## reaction Rh(EtCp)(cod)* + O* → Rh(cyclo[CH2CH2CHCHCH2CHCHCH])(EtCp)* + OH* on Rh(211), cod: 1,5-cyclooctadiene
RPBE//rev-vdW-DF2 results
transition-state energy relative to the separately adsorbed reactants: 0.84 eV

## bimolecular surface reaction of MoO2Br2 and BH2 adsorbates to MoO2Br and BH2Br adsorbates on the (111) face of molybdenum
r2SCAN+rVV10//rev-vdW-DF2 results
remark: the same calculation in rev-vdW-DF2 missed its lab check; only an estimate, as no saddle converged; a reactant or product has no intact minimum
transition-state energy relative to the separately adsorbed reactants: 1.75 eV

## reaction Ru(EtCp)* + O* → Ru* + cyclo[C(CH2CH3)(O)CHCHCHCH]* on Ru(0001)
r2SCAN+rVV10//rev-vdW-DF2 results
remark: the same calculation in rev-vdW-DF2 missed its lab check; only an estimate, as no saddle converged
transition-state energy relative to the separately adsorbed reactants: 2.42 eV

## reaction IrCp(CO)2* + H* → Ir(CO)2* + CpH* on Ir(211)
RPBE//rev-vdW-DF2 results
remark: a pose with a barely broken bond is lower; the saddle is only one stage's, and another may be higher; DFT didn't follow the whole path
transition-state energy relative to the separately adsorbed reactants: 0.76 eV